DFT results

SevenNet-0 (machine-learned potential) predicts that PtNi$_{2}$Si$_{6}$ (P$\bar{3}$m1) has an energy of formation of -0.40 eV per atom.
PET-OMat-S (machine-learned potential) gives PtPdGeSi (Pm) (uniaxially strained by -1% along [100]) an energy relative to the unstrained cell of 0.413 meV/atom and a uniaxial stress, positive in tension of -0.808 GPa.
MACE-MPA-0 (machine-learned potential) predicts that LiAuSb (P4/nmm) has a lowest optical phonon at the zone centre (negative if imaginary) of -39.15 cm⁻¹.
LDA gives rock-salt VH (Fm-3m) a volume of 7.3 Å³ per atom.
GGA-PBE predicts that ZrGeTe (P4/nmm) has a lowest optical phonon at the zone centre (negative if imaginary) of 74.49 cm⁻¹.
GGA-PBEsol gives FeCoB$_{2}$ (P2$_{1}$/m) a density of states within about 0.2 eV of the Fermi level of 0.666 states/eV per atom, a spin polarisation near the Fermi level of -67.37 % and a largest spin moment on one atom of 0.997 μB.
GGA-PBEsol predicts that SrPd$_{2}$AsGe (I4mm) has a volume of 19.4 Å³ per atom.
r²SCAN predicts that Sr$_{2}$OTe (R$\bar{3}$m) has a hole mass (harmonic mean over directions) of 0.432 m_e.